DFT results

Compound  Space group  Case  Functional  Remark  Configuration-coordinate difference ΔQ between the q = 0 and q = -1 equilibrium geometries [amu^½ Å]  Maximum atomic displacement between charge states 0 and -1 [Å]
4H-SiC  P6₃mc  C_Si-P_Si complex, both on k sites of Si, spin moment 1 μB in charge state 0 and 0 μB in charge state -1  HSE06 hybrid DFT  one charge is never the lowest (negative U)  1.21  0.29